Computed values

Q: What does r²SCAN + dilute-defect thermodynamics give for ScSi (#63) (Si-rich by 0.2 at.%) (remark: this method missed its lab check on diffusion in compounds)?
A: The apparent activation energy for diffusion parallel to c by the Sc vacancy mechanism at 300 °C, formation and migration energies combined is 2.87 eV, the apparent activation energy for diffusion parallel to c by the Si vacancy mechanism at 300 °C, formation and migration energies combined is 4.30 eV, the Arrhenius activation energy of Dc for the Sc antisite-vacancy pair at 300 °C, including defect formation and migration is 11.44 eV, the effective diffusion activation energy parallel to c at 300 °C, divacancy mechanism, including formation and migration terms is 4.80 eV, the Ea,eff for Sc_i-mediated diffusion along [001] at 300 °C (formation + migration) is 8.14 eV and the Ea,eff for Si_i-mediated diffusion along [001] at 300 °C (formation + migration) is 3.15 eV.